## 4H-SiC, Mg(Si)-P(C) associate, 4H polytype, +2 charge state, spin-3/2, both on k sites (C and Si), roughly C3v symmetry
HSE06 results
remark: such values missed their lab check; not corrected for spin contamination
axial ZFS DSS from the spin-spin interaction alone: 604 MHz
magnitude of the transverse zero-field splitting from dipolar spin-spin coupling alone: 0.00 MHz